At the r2SCAN+rVV10 level, the reaction Hf(MeCp)2Me(OMe) → C14H19HfO* + H* (by C-H scission; Hf(MeCp)2Me(OMe) = methoxo(methyl)bis(methylcyclopentadienyl)hafnium) at a full inhibitor layer of butylphosphonic acid (bound by BuPO3H2 → PC4H10O3* + ½ H2; 5.4 per nm²), less one molecule per cell, on clean W(110) surface (surface cell area 1.48 nm²) (remark: not checked against measurements; from a constrained structure, not a true saddle; the reference layer relaxed to a lower form) shows a transition-state energy (relative to the separated reactants) of 3.80 eV, an activation barrier (from the adsorbed state) of 4.44 eV and a shift of the transition-state energy by the inhibitor (inhibited less uninhibited surface, each at its best site) of 6.74 eV.